Simulation summary

ZnRh5Mg2B2 [P4/mbm] by r²SCAN → enthalpy of formation -0.63 eV atom⁻¹
SrLaAgTe$_{3}$ [C2/m, no. 12] by r2SCAN+rVV10 → enthalpy of formation -1.44 eV atom⁻¹
Fr$_{4}$PoS [P4/mmm, no. 123] by r2SCAN+rVV10 → enthalpy of formation -1.08 eV atom⁻¹
MnPt$_{2}$Sn$_{4}$ [R$\bar{3}$m, no. 166] by r²SCAN → enthalpy of formation -0.42 eV atom⁻¹
Ni$_{5}$SnS$_{2}$ [I4/mmm, no. 139] by r2SCAN+rVV10 → enthalpy of formation -0.33 eV atom⁻¹
TlCu$_{3}$Se$_{2}$ [C2/m, no. 12] by r²SCAN → enthalpy of formation -0.24 eV atom⁻¹
LiCo$_{5}$F$_{12}$ [Cmmm, no. 65] by r2SCAN+U → enthalpy of formation -2.40 eV atom⁻¹
In$_{12}$GeBi$_{3}$ [P4/mmm, no. 123] by r²SCAN → enthalpy of formation 0.07 eV atom⁻¹